DFT results

compound	space group	case	theory	remark	result
Mg2FeO4	I4_1/amd, no. 141	-	v2-sregTM	-	average DOS within approximately ±0.4 eV of the Fermi level 0.391 states/eV per atom; spin polarization ratio near the Fermi energy 100 %; largest local spin magnetic moment μ_spin 3.287 μ_B
rutile VO2	P42/mnm	Sc substituting for V, 1 in 8	HSEsol	-	average DOS within approximately ±0.4 eV of the Fermi level 0.043 states/eV per atom; spin polarization ratio near the Fermi energy 99.97 %; M_tot per cell 6 μ_B; largest local spin magnetic moment μ_spin 1.027 μ_B
ZrNi4P2	P4_2/mnm, no. 136	neutral nickel vacancy defect, calculated in a cell of 28 atoms	r²SCAN+rVV10	-	average DOS within approximately ±0.4 eV of the Fermi level 0.682 states/eV per atom
MgCu3Ga2	P6_3/mmc, no. 194	cadmium at the magnesium position, 1 in every 6 substituted	DFT-LDA	-	average DOS within approximately ±0.4 eV of the Fermi level 0.285 states/eV per atom
ZrVRh6	P4/mmm	neutral Zr-on-V antisite, 32-atom cell	DFT (PBEsol)	-	average DOS within approximately ±0.4 eV of the Fermi level 0.784 states/eV per atom
Ba2MgAg2	P4/mbm	Ca substituting for Mg, 1 in 6	mBEEF	-	average DOS within approximately ±0.4 eV of the Fermi level 0.702 states/eV per atom
IrRh4Cu2	Imm2, no. 44	-	HSE06 hybrid DFT	-	average DOS within approximately ±0.4 eV of the Fermi level 0.807 states/eV per atom
2H-tantalum(IV) sulfide	-	hafnium at the tantalum position, doped with 4.17% hafnium	DFT-LDA	doubtful: the cells may differ in a second way, such as a distortion that only some of them made, so their differences needn't come from the stated change	average DOS within approximately ±0.4 eV of the Fermi level 0.612 states/eV per atom
Hf6RuGa2	P-62m, no. 189	neutral gallium vacancy defect, calculated in a cell of 27 atoms	mBEEF	-	average DOS within approximately ±0.4 eV of the Fermi level 0.998 states/eV per atom
Ba2Ca4AlPb	P-1	-	HSE06 hybrid DFT	-	average DOS within approximately ±0.4 eV of the Fermi level 0.589 states/eV per atom
Ti2Rh	I4/mmm, no. 139	zinc at the rhodium position, 1 in every 9 substituted	r²SCAN+SOC	-	average DOS within approximately ±0.4 eV of the Fermi level 0.590 states/eV per atom
Y3AgIn3Ge2	P31m, no. 157	neutral indium vacancy defect, calculated in a cell of 27 atoms	r²SCAN+rVV10	-	average DOS within approximately ±0.4 eV of the Fermi level 0.459 states/eV per atom